DFT results

Calculations on V_O near the SiO2/Si0.75Ge0.25(001) interface, Si0.75Ge0.25 strained to Si (0.9 Å into the Si0.75Ge0.25 from interface 1, total charge 0, reaction: among the atoms of Si-Si + NH3, a step that breaks N-H and forms Si-H) with RPBE (remark: one path at one site in one model; a more direct path may be much lower; not checked against measurements) yield a relative energy of the transition state (zero: separated neutral site and NH3 gas molecule) of 1.13 eV.